At the r2SCAN level, the [-111] symmetric tilt grain boundary Σ19(532) in bcc iron (remark: not checked against measurements) shows an ideal work of cleavage of the bulk crystal on the GB planes of 5.19 J/m².
At the r2SCAN level, the Σ29 (520)[001] symmetric tilt grain boundary in diamond-cubic Ge (remark: not checked against measurements) shows an ideal work of cleavage of the bulk crystal on the GB planes of 2.38 J/m².
At the r2SCAN level, the (111)[1-10] symmetric tilt grain boundary in β-Sn (remark: not checked against measurements) shows an ideal work of cleavage of the bulk crystal on the GB planes of 1.05 J/m².
At the r2SCAN level, [1-210](20-21) STGB of hcp Zr (remark: not checked against measurements) shows an ideal work of cleavage of the bulk crystal on the GB planes of 3.52 J/m².
According to r2SCAN, the (22-41)[1-100] symmetric tilt grain boundary in hcp Ti (remark: not checked against measurements) has an ideal work of cleavage of the bulk crystal on the GB planes of 4.07 J/m².
According to r2SCAN, the Σ5 (210)[001] symmetric tilt grain boundary in bcc Ta (remark: not checked against measurements) has an ideal work of cleavage of the bulk crystal on the GB planes of 5.47 J/m².
According to r2SCAN, the symmetric Σ17 (530) [001] tilt boundary in body-centered cubic niobium (remark: not checked against measurements) has an ideal work of cleavage of the bulk crystal on the GB planes of 4.73 J/m².
At the r2SCAN level, the Σ9 (771)/(-5-57)[1-10] asymmetric tilt grain boundary in diamond-cubic Si (remark: not checked against measurements) shows an ideal work of cleavage of the bulk crystal on the GB planes of 3.27 J/m².
According to r2SCAN, the Σ59 (7-13)[11-2] symmetric tilt grain boundary in fcc Au (remark: not checked against measurements) has an ideal work of cleavage of the bulk crystal on the GB planes of 2.19 J/m².
According to r2SCAN, the Σ3 (110) twist grain boundary in fcc Ag (remark: not checked against measurements) has an ideal work of cleavage of the bulk crystal on the GB planes of 2.13 J/m².
According to r2SCAN, the Σ11 (441)/(-2-25)[1-10] asymmetric tilt grain boundary in fcc Al (remark: not checked against measurements) has an ideal work of cleavage of the bulk crystal on the GB planes of 2.20 J/m².
According to r2SCAN, the Σ25 (430)[001] symmetric tilt grain boundary in rock-salt MgO (remark: not checked against measurements) has an ideal work of cleavage of the bulk crystal on the GB planes of 4.40 J/m².
According to r2SCAN, the (31-44) twin boundary in TaN of WC structure type (remark: not checked against measurements) has an ideal work of cleavage of the bulk crystal on the GB planes of 6.68 J/m².